Calculated properties

r2SCAN run on EuCu2Si2 in I4/mmm, No. 139 finished: volume = 16.4 Å³ per atom
r2SCAN run on BaNiPu2S4 in Cmcm, No. 63 finished: mean Bader charge (Ba) = 1.45 e, mean Bader charge (Ni) = 0.27 e, mean Bader charge (Pu) = 1.70 e, mean Bader charge (S) = -1.28 e
r²SCAN+rVV10 run on MgIn15Bi4 in P4/mmm, No. 123 finished: nearest neighbours (In–In) = 3.13 Å, nearest neighbours (Mg–In) = 3.13 Å, nearest neighbours (In–Bi) = 3.22 Å
r²SCAN+rVV10 run on Li2Pb2US6 in C2/m, No. 12 finished: formation energy = -1.12 eV per atom
r²SCAN+rVV10 run on Ta2PdSe2S4 in C2/m, No. 12 finished: colour CIELAB (L*) = 65, colour CIELAB (a*) = -2, colour CIELAB (b*) = 0.00, colour CIELAB (C*) = 2
r2SCAN run on MnCo2InN in P4/mmm, No. 123 finished: site moments (Mn) = 2.93 μB, site moments (Co) = 1.05 μB, site moments (In) = -0.08 μB
HSE06 run on BiNbO4 in C2/c, No. 15 finished: calculated band gap = 3.33 eV [measured: BiNbO4 (phase not stated): band gap 2.6 eV]
r2SCAN run on Bi2MgHfO6 in R3 finished: electron mass (in the ab plane) = 0.71 m_e, electron mass (along c) = 0.56 m_e
r²SCAN+rVV10 run on BaAg2GeTeS3 in P1, No. 1 finished: band centre from the valence band top (filled shells, S 3p) = -3.63 eV
r²SCAN+rVV10 run on CaIn2Sb2 in R-3m, No. 166 finished: colour CIELAB (L*) = 73, colour CIELAB (a*) = -3, colour CIELAB (b*) = -2, colour CIELAB (C*) = 3
r2SCAN run on LiMgPtSn in F-43m finished: mean Bader basin volume (Li) = 3.5 Å³, mean Bader basin volume (Mg) = 6.0 Å³, mean Bader basin volume (Pt) = 32.2 Å³, mean Bader basin volume (Sn) = 25.0 Å³
r2SCAN run on MnTi3Se6 in R-3, No. 148 finished: electrons per atom (filled shells, Mn 3d) = 5.4, band centre from the Fermi level (filled shells, Mn 3d) = -3.51 eV, electrons per atom (filled shells, Ti 3d) = 2.7, band centre from the Fermi level (filled shells, Ti 3d) = -2.84 eV, electrons per atom (filled shells, Se 4p) = 4.6, band centre from the Fermi level (filled shells, Se 4p) = -3.58 eV
r2SCAN run on Li4Np3S8 in R-3m, No. 166 finished: formation energy = -1.69 eV per atom
HSE06 run on Ce5Th3N8 in R-3m, No. 166 finished: calculated band gap = 0.00 eV
r2SCAN run on CoGe2 in Pnnm, No. 58 finished: plasma frequency = 4.65 eV, rms Fermi velocity = 7.43 ×10⁵ m/s, resistivity times mean free path = 20.2 ×10⁻¹⁶ Ω m², lowest plasma frequency = 3.53 eV, highest plasma frequency = 5.91 eV, resistivity times mean free path along best axis = 13.3 ×10⁻¹⁶ Ω m²
r2SCAN run on Ru2ZrIn in Fm-3m finished: electrons per atom (filled shells, In 5p) = 2.1, band centre from the Fermi level (filled shells, In 5p) = -2.87 eV
r2SCAN run on HfAu2Zn in P4/mmm, No. 123 finished: reflectance (450 nm) = 44 %, reflectance (550 nm) = 49 %, reflectance (633 nm) = 67 %, reflectance (650 nm) = 70 %
r2SCAN run on PtAgB in R-3m, No. 166 finished: absorption of a small sphere in water (400 to 700 nm) = 15 μm²/μm³, absorption of a small sphere in water (700 to 1350 nm) = 4.8 μm²/μm³
r2SCAN run on half-Heusler HoNiSb finished: distance to the next valence band = 0.00 eV
r2SCAN run on Ca3CuAl3Si2 in P-62m finished: interband ε2 (3 eV) = 16, interband ε2 (5 eV) = 6.3
r2SCAN run on Sr2Ag2In3 in C2/m, No. 12 finished: states at the Fermi level per eV per atom of its element (Sr 4d) = 0.47, states at the Fermi level per eV per atom of its element (Ag 4d) = 0.048, states at the Fermi level per eV per atom of its element (In 5s) = 0.063, states at the Fermi level per eV per atom of its element (In 5p) = 0.43
r²SCAN+rVV10 run on Ba7BiSe5 in Cmcm, No. 63 finished: elastic constant (C44) = 14.8 GPa, elastic constant (C55) = 19.3 GPa, elastic constant (C66) = 28.7 GPa
r2SCAN run on VMnAlB2 in Amm2, No. 38 finished: electrons per atom (filled shells, B 2p) = 2.7, band centre from the Fermi level (filled shells, B 2p) = -5.23 eV
r2SCAN run on Ba2SiN2 in Cmce, No. 64 finished: field gradient Vzz (Si) = 8.31 ×10²¹ V/m², field gradient's asymmetry (Si) = 0.38